At the HSE06 hybrid DFT level, Ag replacing Zn adjacent to N replacing O (Ag_{Zn}–N_{O}) in wurtzite zinc(II) oxide (P6_3mc) (charge +3, spin 1/2, about Cs symmetry, nucleus: Ag with 2 O at 2.00 Å and 1 N at 2.04 Å, part of the defect, 2.04 Å from the atom with the most spin) (remark: transition-metal guests' couplings missed their lab check; the orbital term is left out, and may be large) shows a principal value of A(¹⁰⁷Ag) closest to zero of 2.61 MHz, an intermediate-magnitude principal value of the ¹⁰⁷Ag hyperfine tensor of -10.3 MHz, a largest-magnitude principal value of the ¹⁰⁷Ag hyperfine tensor of -22.9 MHz and a core-polarisation contribution to the isotropic ¹⁰⁷Ag hyperfine constant of -3.93 MHz.